Simulation summary

ilmenite-type LiNbO3 [R-3], (0001) surface, ending in Li over 3 O, from the bulk band edges; HSE06; electron affinity 2.23 eV [experiment: LiNbO3 (R3c): electron affinity = 1.5 eV]
Ag2CdGeSe3Te [Cm], (110) face, top layer half a layer of Cd, then Se, from the bulk band edges; HSE06; electron affinity 5.06 eV
Ga4SbAs3 [P-43m], Mg on Ga's site; r2SCAN+rVV10 with HSE06 band edges; transition level above valence band (0/-1) 0.03 eV; transition level below conduction band (0/-1) 0.80 eV
Li4GeO4 [Cmcm], O vacancy, site 8f at 0 0.2 0.51; DD-RSH-CAM (remark: further charges may be stable); transition level above valence band (+2/+1) 3.89 eV; transition level below conduction band (+2/+1) 4.76 eV; transition level above valence band (+1/0) 4.38 eV; transition level below conduction band (+1/0) 4.27 eV
Cu2CdSiSe2S2 [C2], P on Si's site; r2SCAN with HSE06 band edges; emission width at 300 K (hole capture at charge 0) 0.32 eV
Al3GaN4 [Cm], antisite Ga on the Al sublattice (Ga(Al)), site 2a at 0.75 0 0.08, in the growth that favours it most; r2SCAN with HSE06 band edges; formation energy with Fermi level at valence band top (charge 0) 0.07 eV
Cu10S13Te4 [Cm], substitutional Cl impurity at the S site (Cl(S)), site 4b at 0.37 0.37 0.52; DD-RSH-CAM (remark: further charges may be stable); transition level above valence band (0/-1) 1.07 eV; transition level below conduction band (0/-1) 0.41 eV
AuGaHf [P-6m2], (10-10) face, top layer Ga, then Hf; r²SCAN; work function 4.83 eV
CdS3Zn2 [Cc], antisite S on the Zn sublattice (S(Zn)), site 4a at 0.0 0.25 0.5; HSE06; transition level above valence band (+2/+1) 0.17 eV; transition level below conduction band (+2/+1) 2.65 eV; transition level above valence band (+1/0) 0.82 eV; transition level below conduction band (+1/0) 2.00 eV; transition level above valence band (0/-1) 1.89 eV; transition level below conduction band (0/-1) 0.93 eV
Os2Si3 [Pbcn], substitutional Al impurity at the Si site (Al(Si)), site 8d at 0.18 0.06 0.59, in the growth that favours it most; r2SCAN with HSE06 band edges; formation energy with Fermi level in mid gap 0.33 eV
L12 CrPt3, Cu in dilute solid solution; r²SCAN (remark: it replaces Cr; with a chemical potential of -1.19 eV for the replaced atom); heat of solution from its element -0.41 eV
O9Sb2Si3 [P63/m]; r2SCAN+rVV10; energy above hull 0.0 meV/atom; cohesive energy 5.75 eV/atom; density 4.18 g/cm³; formation energy with spin-orbit coupling -2.480 eV/atom